{"compound": "TlInCl3", "space_group": "P-3", "method": "r2SCAN+rVV10", "volume [A^3/atom]": 29.7}
{"compound": "orthorhombic TiNiSi", "space_group": "Pnma, orthorhombic", "method": "DFT-r2SCAN", "reflectance (λ = 450 nm) [%]": 51, "reflectance (λ = 550 nm) [%]": 52, "reflectance (λ = 633 nm) [%]": 55, "reflectance (λ = 650 nm) [%]": 54}
{"compound": "Y4GaCSb", "space_group": "Cmcm, orthorhombic", "method": "DFT-r2SCAN", "N(EF) [per eV per atom]": 0.12}
{"compound": "La5Rh3", "space_group": "P-1, triclinic", "method": "DFT-r2SCAN", "mean Bader basin volume V_Bader of La [Å^3]": 27.3, "mean Bader basin volume V_Bader of Rh [Å^3]": 30.7}
{"compound": "Cs3CuCl5", "space_group": "I422, tetragonal", "method": "r2SCAN+U+rVV10", "avg. Bader charge (Cs) [e]": 0.87, "avg. Bader charge (Cu) [e]": 0.99, "avg. Bader charge (Cl) [e]": -0.72}
{"compound": "Mg7IrPt2", "space_group": "P3m1, trigonal", "method": "DFT-r2SCAN", "bulk resistivity times mean free path along the axis where the product is largest [×10⁻¹⁶ Ω m²]": 24.5}
{"compound": "Co3RuSb8", "space_group": "P2/m, monoclinic", "method": "DFT-r2SCAN", "bulk resistivity times mean free path along the axis where the product is largest [×10⁻¹⁶ Ω m²]": 180}
{"compound": "Mg3In7", "space_group": "C2/m, monoclinic", "method": "DFT-r2SCAN", "elastic stiffness constant C44 [GPa]": 10.7, "elastic stiffness constant C55 [GPa]": 11.1, "elastic stiffness constant C66 [GPa]": 10.6, "elastic stiffness constant C15 [GPa]": -0.4, "elastic stiffness constant C25 [GPa]": -1.3, "elastic stiffness constant C35 [GPa]": 2.6}
{"compound": "Ag2Au5Zn2In", "space_group": "P4/mbm, tetragonal", "method": "DFT-r2SCAN", "DOS at the Fermi level (SOC included) [per eV per atom]": 0.29}
{"compound": "LiGdPtSn", "space_group": "F-43m", "method": "DFT-HSE06", "calculated lowest direct bandgap [eV]": 1.47, "calculated electronic band gap Eg with SOC included [eV]": 1.00}
{"compound": "Ba2Pd6AuGe", "space_group": "C2/m, monoclinic", "method": "DFT-r2SCAN", "ε″ (interband, 0.5 eV)": 22, "ε″ (interband, 0.75 eV)": 23, "ε″ (interband, 1 eV)": 18, "ε″ (interband, 1.25 eV)": 15, "ε″ (interband, 1.5 eV)": 21, "ε″ (interband, 2 eV)": 20}
{"compound": "Zr6BSb2", "space_group": "P-62m, hexagonal", "method": "DFT-r2SCAN", "ε1 at 633 nm": 0.60, "imaginary part of the dielectric function at 633 nm": 22}